We ran DFT-PBEsol on GaInTe₅(100) (I4̄, No. 82) (thickness t = 11.9 Å) and found that its γ_surf is 0.2 J/m2.

We ran PBE+D3 on a (001) slab of periclase (MgO) (thickness t = 12.6 Å) (remark: doubtful: it includes the strain energy of another functional's geometry) and found that its γ_surf is 1.4 J/m2. In the lab, the (001) surface of MgO (Fm-3m) shows a surface energy of 1.2 J/m² ((001) face, extrapolated to 0 K, cleavage or contact angle).

We ran DFT-PBE on RuNi(112̄0) (R3̄m, No. 166) (thickness t = 3.9 Å) and found that its γ_surf is 2.5 J/m2.

We ran PET-OMat-S (machine-learned potential) on the (110) surface of Ti2ZrCN2 (I4mm) (6.5 Å film) and found that its γ_surf is 1.2 J/m2.

When rock-salt CaO(001) (Fm3̄m, No. 225) (thickness t = 14.5 Å) is calculated with DFT-PBE, the γ_surf is 0.6 J/m2. Experimentally, CaO (Fm-3m) has a mean surface energy of 1.31 J/m² (298 K, surface enthalpy).

We ran PET-MAD-S 1.6 (machine-learned potential) on GaInN₂(112̄0) (P3m1, No. 156) (thickness t = 10.0 Å) and found that its γ_surf is 1.4 J/m2.

When Sn₄Cu(110) (Ccce, No. 68) (thickness t = 5.6 Å) is calculated with PET-MAD-S 1.6 (machine-learned potential) (remark: doubtful), the γ_surf is 0.4 J/m2.

When the (11-20) surface of Co2Cu (P-3m1) (6.2 Å film) is calculated with MACE-MPA-0 (machine-learned potential), the γ_surf is 2.2 J/m2.

We ran DFT-PBEsol on AgLi₂Ge(110) (Fm3̄m, No. 225) (thickness t = 8.7 Å) and found that its γ_surf is 0.6 J/m2.

We ran MACE-MPA-0 (machine-learned potential) on Hf₂CN(110) (P4/mmm, No. 123) (thickness t = 9.1 Å) and found that its γ_surf is 1.8 J/m2.

When Zn₂CuAg(110) (P4/mmm, No. 123) (thickness t = 4.3 Å) is calculated with DFT-PBE, the γ_surf is 0.9 J/m2.

We ran PET-OMAD-S (machine-learned potential) on AlGa₃SrBa(112̄0) (P3m1, No. 156) (thickness t = 4.4 Å) and found that its γ_surf is 0.8 J/m2.

When the (100) surface of NbAs2 (C2/m) (16.3 Å film) is calculated with AM05 (remark: doubtful: it includes the strain energy of another functional's geometry), the γ_surf is 1.6 J/m2.

We ran MACE-MPA-0 (machine-learned potential) on Ga₃PAsSb(112̄0) (P3m1, No. 156) (thickness t = 8.2 Å) and found that its γ_surf is 0.5 J/m2.

We ran PET-OMAD-S (machine-learned potential) on GaIn₂P₃(100) (Imm2, No. 44) (thickness t = 8.0 Å) and found that its γ_surf is 0.7 J/m2.

We ran DFT-PBEsol on InSc₂N₃(001) (Immm, No. 71) (thickness t = 9.6 Å) and found that its γ_surf is 2.7 J/m2.